When the (0001) face of In3 Se2 in No. 166 is calculated with r2SCAN+rVV10, the E_surf is 0.13 J/m2.
We ran DFT-r2SCAN on Fe2 Pd5 in No. 15 and found that its ρ_calc is 10.60 g cm⁻³, its formation energy with respect to competing phases is 32 meV/atom, its atomisation energy per atom is 4.38 eV atom⁻¹ and its density of states at the Fermi energy is 0.62 per eV per atom.